a mean-field microkinetic model on r2SCAN+rVV10//rev-vdW-DF2 (worse than guessing on published processes) gives thermal ALD of Ir on Ir(111) using CpIr(COD) and (CH₃)₃CNH₂ (doses: 10 Pa for 2 s then 100 Pa for 10 s, with 5 s purges, cod: 1,5-cyclooctadiene) (remark: this model missed its lab check; the model has no sink for the precursor's carbon, so any that stays limits growth; no growth of Ir, with solid C favoured; that may be false, as this functional puts deposition too far uphill) a net Ir GPC at 200 °C of 0.00 atoms/nm² and a net Ir GPC at 400 °C of 0.00 atoms/nm².